Computed values

- Sc6CoSe5 (C2/m): r2SCAN heat of formation -1.58 eV atom⁻¹
- Cd(SO2)2(AsF6)2 (Fdd2): r2SCAN heat of formation -1.98 eV atom⁻¹
- BaAl2 (C2/m): r2SCAN heat of formation -0.29 eV atom⁻¹
- Pu7SiCl12 (R-3): r2SCAN+U heat of formation -2.08 eV atom⁻¹
- Zr2HfMgC (P4/mmm): r2SCAN heat of formation -0.39 eV atom⁻¹
- Ga2CuGeO6 (P1): r2SCAN heat of formation -1.68 eV atom⁻¹
- La2MgNi4As3 (P-4m2): r2SCAN heat of formation -0.81 eV atom⁻¹
- BiNiO4 (I41md): r2SCAN+U heat of formation -0.92 eV atom⁻¹
- InTiSc2 (Cmcm): r2SCAN heat of formation -0.33 eV atom⁻¹
- AgRuP (P4/nmm): r2SCAN heat of formation -0.36 eV atom⁻¹
- Ag5Rh2F12 (C2/m): r2SCAN heat of formation -1.45 eV atom⁻¹
- Ca3Sn2 (P43212): r2SCAN heat of formation -0.73 eV atom⁻¹
- C10H21ClCuN3Si (P-1): r2SCAN+rVV10 heat of formation -0.20 eV atom⁻¹
- HfZrZn4 (Immm): r2SCAN heat of formation -0.32 eV atom⁻¹
- Mg2CuTeO6 (P1): r2SCAN heat of formation -1.81 eV atom⁻¹
- CuTl2CsCl5 (I4/mcm): r2SCAN+rVV10 heat of formation -1.33 eV atom⁻¹
- C32H28N4NiO8 (P-1): r2SCAN+rVV10 heat of formation -0.27 eV atom⁻¹
- C14H9F3N4O (P-1): r2SCAN+rVV10 heat of formation -0.23 eV atom⁻¹
- SnInBr2F (P2_1/m): r2SCAN+rVV10 heat of formation -1.25 eV atom⁻¹
- RhMg2LaBa (P4/mmm): r2SCAN heat of formation -0.36 eV atom⁻¹
- Y2Zn5Ge (Cmcm): r2SCAN heat of formation -0.54 eV atom⁻¹
- Ta3YO9 (P2_1/m): r2SCAN heat of formation -3.31 eV atom⁻¹
- LaZn3Sb3 (P63/mmc): r2SCAN+rVV10 heat of formation -0.46 eV atom⁻¹
- BiMg3N (Pm-3m): r2SCAN heat of formation -0.64 eV atom⁻¹
- Rh4La3Ge2 (C2/m): r2SCAN heat of formation -0.86 eV atom⁻¹
- SrGeP2 (C2/c): r2SCAN heat of formation -0.70 eV atom⁻¹
- C14H10ClNO6 (P-1): r2SCAN+rVV10 heat of formation -0.42 eV atom⁻¹
- CuSc6P2 (P-62m): r2SCAN heat of formation -0.80 eV atom⁻¹
- Lu2O2Se (P-3m1): r2SCAN heat of formation -3.35 eV atom⁻¹
- Y4Mn7Ge6 (Im-3m): r2SCAN heat of formation -0.48 eV atom⁻¹
- Rh2EuSi2 (I4/mmm): r2SCAN heat of formation -1.07 eV atom⁻¹
- Rb2TlNpSe4 (P2/m): r2SCAN+rVV10 heat of formation -1.25 eV atom⁻¹